When S-for-anion substituted Pca21 HfO2, 3.12% of the anion sites (0 GPa, relaxed Hf32O62S2 supercell, single domain, 1-axis on the long axis, 3-axis on the polarization vector as defined from cubic fluorite) is calculated with r²SCAN (remark: not checked against measurements), the piezoelectric constant e33 is -1.41 C m⁻², the piezoelectric constant e31 is -1.64 C m⁻², the piezoelectric constant e32 is -1.52 C m⁻², the piezoelectric constant e15 is -0.25 C m⁻² and the piezoelectric constant e24 is 0.67 C m⁻².
We ran r²SCAN on Pca2_1 ZrO2:(Y,Si) with 12.5% Y and 6.25% Si on the cation sublattice and 3.12% charge-compensating V_O on the O sublattice (fully relaxed, one Zr26Y4Si2O62 special quasirandom structure (SQS), single-domain, x_1 along the long axis and x_3 along P, with P referenced to fluorite) (remark: not checked against measurements) and found that its piezoelectric constant e33 is -0.79 C m⁻², its piezoelectric constant e31 is -0.53 C m⁻², its piezoelectric constant e32 is -0.98 C m⁻², its piezoelectric constant e15 is 0.09 C m⁻² and its piezoelectric constant e24 is 0.80 C m⁻².
We ran HSE on w-ZnO with 2.08% Ge and 2.08% compensating vacancies on the cation sublattice (zero stress, single Zn46GeO48 SQS, monodomain state) (remark: not checked against measurements) and found that its piezoelectric constant e33 is 1.15 C m⁻², its piezoelectric constant e31 is -0.56 C m⁻², its piezoelectric constant e15 is -0.42 C m⁻² and its effective thin-film piezoelectric coefficient e31,f is -1.10 C m⁻².
When polar orthorhombic (Pca21) ZrO2 with La on 6.25% of the cation sites and Cl on 3.12% of the anion sites (stress-free, one quasi-random Zr30La2O62Cl2 cell, single domain, axis 1 the long one and 3 along the polarization as counted from fluorite) is calculated with r²SCAN (remark: not checked against measurements), the piezoelectric constant e33 is -1.75 C m⁻², the piezoelectric constant e31 is -2.08 C m⁻², the piezoelectric constant e32 is -1.93 C m⁻², the piezoelectric constant e15 is -0.32 C m⁻² and the piezoelectric constant e24 is 0.64 C m⁻².